Calculated properties

orthorhombic Ni3K2S4 (010) (space group Fddd, no. 70), 5.0 Å film | EV93 | largest spin moment on one atom 0.718 μB
monoclinic ordered Mg0.5Cd0.5Te (space group Cm, no. 8) | MACE-MPA-0+D3(BJ) (machine-learned potential) | shear modulus (Hill average) 11.26 GPa | Young's modulus (Hill average) 30.82 GPa | Poisson's ratio (Hill average) 0.369 | longitudinal speed of sound in a polycrystal 3.372 km/s | transverse speed of sound in a polycrystal 1.535 km/s | elastic Debye temperature 158.9 K
tetragonal ordered Rb0.8K0.2F (100) (space group I4/mmm, no. 139), 7.9 Å film | HISS+SOC | theoretical smallest direct gap 7.018 eV
Cr23C6 (space group Fm-3m), Lu substituting for Cr (3-fold site), 1 in 23 | SevenNet-l3i5 (machine-learned potential) | substitution energy 1.88 eV
MgHgPb2S2Se2 (space group P2/m) | HLE17 | mean electron mass 0.16 electron masses
α-EuB3O6, neutral B vacancy (4-fold site), 40-atom cell | hybrid DFT (HSE06) | density of states within about 0.4 eV of the Fermi level 0.064 states/eV per atom | spin polarisation near the Fermi level 95.28 % | net spin moment of the cell 21 μB | largest spin moment on one atom 5.989 μB
Hf2TiNi4Si4 (space group Immm) | rev-vdW-DF2 | density of states within about 0.4 eV of the Fermi level 0.430 states/eV per atom
orthorhombic CdCa2Sb2 (100) (space group Pnma, no. 62), 10.7 Å film | HSE03 | ionization potential 3.36 eV
tetragonal Cr8Mo (space group I4/mmm, no. 139) | DFT (r2SCAN) | volume 11.8 Å³ per atom
monoclinic Al3Pt2La2Mg (010) (space group Cm, no. 8), 8.7 Å film | DFT (r2SCAN) | mean distance to the nearest neighbour 2.656 Å | distance between the film's outermost nuclei 6.884 Å | shortest distance between two atoms 2.473 Å
Zr2VN2 (space group C2/m), (110) surface, 12.3 Å film | hybrid DFT (HSE06) | density of states within about 0.2 eV of the Fermi level 0.363 states/eV per atom
monoclinic SnIn2Br2I2 (110) (space group C2/m, no. 12), 12.4 Å film | hybrid DFT (HSE06) | mean distance to the nearest neighbour 3.036 Å | distance between the film's outermost nuclei 11.76 Å | shortest distance between two atoms 2.668 Å